crystal; symmetry; case; theory; result
rutile SnO2; P42/mnm; -; r²SCAN; median energy of the optical transitions 9.589 eV
ZrSnPtS6; Cm, monoclinic; atomically thin sheet, 1 layer thick; HSE03; electron affinity 4.96 eV